Simulation summary

Calculations on BaSrHf2O6 [P4/mmm] (P4/mmm order with 67% unlike pairs) with DFT (PBE) (remark: doubtful: it includes the strain energy of another functional's geometry) yield a ΔE relative to the P4/mmm ordered structure (33% unlike pairs) of 2.423 meV/atom.